First-principles data

Compound	Space group	Theory	Result
Y9In3N2	P-3m1	r²SCAN	average vibrational frequency of the yttrium atoms 128 cm^-1; average vibrational frequency of the indium atoms 97 cm^-1; average vibrational frequency of the nitrogen atoms 366 cm^-1
α-GeTe	R3m	r2SCAN+rVV10	average vibrational frequency of the germanium atoms 114 cm^-1; average vibrational frequency of the tellurium atoms 96 cm^-1
potassium lanthanum chloride K₂LaCl₅	Pnma	r2SCAN+rVV10	average vibrational frequency of the potassium atoms 112 cm^-1; average vibrational frequency of the lanthanum atoms 115 cm^-1; average vibrational frequency of the chlorine atoms 149 cm^-1
pyrochlore cadmium osmate	-	r²SCAN	average vibrational frequency of the cadmium atoms 114 cm^-1; average vibrational frequency of the osmium atoms 200 cm^-1; average vibrational frequency of the oxygen atoms 430 cm^-1